Computed values

| Crystal | Space group | Method | Calculated minimum direct energy gap [eV] |
|---|---|---|---|
| SrMgO4 (strontium magnesium oxide) | C2 | DD-r2SCANH | 7.242 |